GGA-PBEsol run on Pt₃PdTi₄Ge₄ (space group P4̄3m) (remark: doubtful) finished: average high-frequency dielectric constant = 19.71, direction-averaged n(0) = 4.440
HISS run on W₃S₂Se₄ (space group P3m1), fixed Pt₃S₂Se₄ cell finished: theoretical energy band gap = 0.00 eV
r²SCAN run on hexagonal SnFe₃, [112̄0], [0001] shear strain component = +3.6% finished: mean distance to the closest neighbouring atom = 2.543 Å, longest Fe bond length in the first coordination shell = 3.011 Å
r²SCAN run on PbCdSSe (space group C2/m) finished: crystal density = 7.229 g/cm3, mean distance to the closest neighbouring atom = 2.836 Å, cell parameter a = 13.66 Å, length of lattice vector b = 4.117 Å, cell parameter along the c axis = 7.145 Å, angle β between the conventional lattice vectors a and c = 100.1 °
GGA-PBEsol run on Ta₅TiC₆ (space group P3̄m1) finished: electron-phonon resistivity at 300 K = 17.1 uOhm cm
r²SCAN0 run on Ga3BAs4 (space group P-4m2), on the lattice of Ga3BP4 finished: theoretical energy band gap = 1.80 eV
r²SCAN run on InBPSb (space group R3m) finished: lowest optical phonon frequency at Γ (imaginary shown as negative) = 14.41 cm⁻¹
LDA run on Pt3Pd (space group Cmmm) finished: theoretical energy band gap = 0.00 eV
r²SCAN run on Gd3YO (space group Pm-3m), at 0.5 GPa finished: lowest optical phonon frequency at Γ (imaginary shown as negative) = 90.39 cm⁻¹
GGA-PBEsol run on SnAl₂Ru₃ (space group P3̄m1), fixed Fe₃Al₂Sn cell (remark: without LO-TO splitting) finished: maximum zone-center phonon frequency (no LO-TO splitting) = 382 cm⁻¹
r²SCAN+rVV10 run on LiYCaS₃ (space group C2/m) finished: volume per atom = 21.0 A^3/atom
PET-MAD-S 1.6+D3(BJ) (machine-learned potential) run on AlAg₂NaF₆ (space group R3̄) (remark: without LO-TO splitting) finished: maximum zone-center phonon frequency (no LO-TO splitting) = 589 cm⁻¹